Calculated properties

crystal & space group & method & result \\
\hline
ZnIn2O4 & R3m & SevenNet-l3i5+D3(BJ) (machine-learned potential) & cell volume per atom 13.4 Å³ per atom \\
tetragonal MoFe3Si2 & P4/mmm, no. 123 & MACE-MPA-0 (machine-learned potential) & C44 139.1 GPa; Poisson's ratio ν_H in the Hill approximation 0.261; isotropic aggregate V_P 7.027 km/s; polycrystalline transverse sound velocity 3.995 km/s; Debye temperature from elastic constants 594.4 K \\